Simulation summary

Compound; Symmetry; System; Functional; E_vac − E_F [eV]
WTaSe4; Cm, no. 8; nanosheet, 1 layer; GGA-PBEsol; 5.31